First-principles data

La5Ni2Si3 (P21/m, #11) by DFT-r2SCAN (remark: the magnetic order is undecided) → highest magnetic moment on any atom 0.11 μ_B, spontaneous magnetization 0.03 T, magnitude of the spin polarisation of the Fermi-level density of states 22 %
LaSc3HfGeN3 (Cmcm, #63) by DFT-r2SCAN (remark: the magnetic order is undecided) → highest magnetic moment on any atom 0.08 μ_B, spontaneous magnetization 0.03 T, magnitude of the spin polarisation of the Fermi-level density of states 10 %
Mn2(TeO3)3 (P212121, #19) by DFT-r2SCAN → highest magnetic moment on any atom 3.33 μ_B, spontaneous magnetization 0.50 T, energy by which FM order is favored over the best competing order 1 meV per magnetic atom
NiCoCrNbO6 (R-3, #148) by r2SCAN+rVV10 (remark: the magnetic order is undecided) → highest magnetic moment on any atom 2.51 μ_B, spontaneous magnetization 0.45 T, energy by which FM order is favored over the best competing order -54 meV per magnetic atom
YCuO3 (C2) by r2SCAN+U (remark: the magnetic order is undecided) → highest magnetic moment on any atom 0.30 μ_B, spontaneous magnetization 0.02 T, magnitude of the spin polarisation of the Fermi-level density of states 54 %
Mg11V10O21 (C2/m) by DFT-r2SCAN → highest magnetic moment on any atom 2.13 μ_B, spontaneous magnetization 0.00 T, energy by which FM order is favored over the best competing order -285 meV per magnetic atom
BaLa2NiO5 (P4/nmm) by r2SCAN+U → highest magnetic moment on any atom 1.59 μ_B, spontaneous magnetization 0.00 T, energy by which FM order is favored over the best competing order -140 meV per magnetic atom
TaMoO5 (C2/c, #15) by r2SCAN+U (remark: the magnetic order is undecided) → highest magnetic moment on any atom 0.54 μ_B, spontaneous magnetization 0.14 T, energy by which FM order is favored over the best competing order 0.0 meV per magnetic atom
SrCaY2Co2Ru2Si4 (P4mm, #99) by DFT-r2SCAN (remark: the magnetic order is undecided) → highest magnetic moment on any atom 0.91 μ_B, spontaneous magnetization 0.08 T, magnitude of the spin polarisation of the Fermi-level density of states 4 %, energy by which FM order is favored over the best competing order 0.0 meV per magnetic atom
Pb8Tb18TiI18 (Cm) by r2SCAN+rVV10 (remark: 4f moments left out) → highest magnetic moment on any atom 2.04 μ_B, spontaneous magnetization 0.00 T, magnitude of the spin polarisation of the Fermi-level density of states 0.00 %, energy by which FM order is favored over the best competing order -14 meV per magnetic atom
Ag13Sb12O37 (R3, #146) by DFT-r2SCAN (remark: the magnetic order is undecided) → highest magnetic moment on any atom 0.41 μ_B, spontaneous magnetization 0.01 T, magnitude of the spin polarisation of the Fermi-level density of states 100 %, energy by which FM order is favored over the best competing order 3 meV per magnetic atom
Li3Mn2SiTe6 (C2, #5) by DFT-r2SCAN → highest magnetic moment on any atom 4.28 μ_B, spontaneous magnetization 0.29 T, magnitude of the spin polarisation of the Fermi-level density of states 100 %, energy by which FM order is favored over the best competing order 34.3 meV per magnetic atom
Y2HgMn4Te4O24 (P1, #1) by r2SCAN+U (remark: the magnetic order is undecided) → highest magnetic moment on any atom 2.58 μ_B, spontaneous magnetization 0.00 T, energy by which FM order is favored over the best competing order -1 meV per magnetic atom
GdSc15O24 (Pm, #6) by DFT-r2SCAN (remark: the magnetic order is undecided) → highest magnetic moment on any atom 6.84 μ_B, spontaneous magnetization 0.18 T, energy by which FM order is favored over the best competing order 0.0 meV per magnetic atom
Fe3Al2N3 (P-3m1, #164) by DFT-r2SCAN → highest magnetic moment on any atom 2.89 μ_B, spontaneous magnetization 0.00 T, magnitude of the spin polarisation of the Fermi-level density of states 0.00 %, energy by which FM order is favored over the best competing order -9 meV per magnetic atom
Fe5Al4O2N3 (P-4m2, #115) by DFT-r2SCAN (remark: the magnetic order is undecided) → highest magnetic moment on any atom 2.94 μ_B, spontaneous magnetization 1.03 T, magnitude of the spin polarisation of the Fermi-level density of states 69 %, energy by which FM order is favored over the best competing order 0.0 meV per magnetic atom
CeY11Co35GaB24 (Cm, #8) by DFT-r2SCAN (remark: the magnetic order is undecided) → highest magnetic moment on any atom 0.72 μ_B, spontaneous magnetization 0.05 T, magnitude of the spin polarisation of the Fermi-level density of states 7 %
TiMnIr2 (Fm-3m, #225) by DFT-r2SCAN → highest magnetic moment on any atom 3.95 μ_B, spontaneous magnetization 0.99 T, magnitude of the spin polarisation of the Fermi-level density of states 22 %, energy by which FM order is favored over the best competing order 66.3 meV per magnetic atom
Co5NiGeSi (P21/m) by DFT-r2SCAN → highest magnetic moment on any atom 1.88 μ_B, spontaneous magnetization 1.02 T, magnitude of the spin polarisation of the Fermi-level density of states 46 %, energy by which FM order is favored over the best competing order 39 meV per magnetic atom
CuV2F12 (P-1, #2) by r2SCAN+U+rVV10 (remark: the magnetic order is undecided) → highest magnetic moment on any atom 0.79 μ_B, spontaneous magnetization 0.00 T, energy by which FM order is favored over the best competing order 0.0 meV per magnetic atom
Mg10Mn3O16 (C2/m, #12) by r2SCAN+U → highest magnetic moment on any atom 2.65 μ_B, spontaneous magnetization 0.00 T, energy by which FM order is favored over the best competing order -1 meV per magnetic atom
MgFe2O3 (C2/c, #15) by r2SCAN+U → highest magnetic moment on any atom 3.38 μ_B, spontaneous magnetization 0.00 T, energy by which FM order is favored over the best competing order -54 meV per magnetic atom
Ba2SrFe2TiO8 (P4/mmm, #123) by r2SCAN+U → highest magnetic moment on any atom 3.77 μ_B, spontaneous magnetization 0.00 T, energy by which FM order is favored over the best competing order -208 meV per magnetic atom
Ba16LaCu7PaTe7O48 (Cmmm, #65) by r2SCAN+U (remark: the magnetic order is undecided) → highest magnetic moment on any atom 0.73 μ_B, spontaneous magnetization 0.01 T, energy by which FM order is favored over the best competing order -13 meV per magnetic atom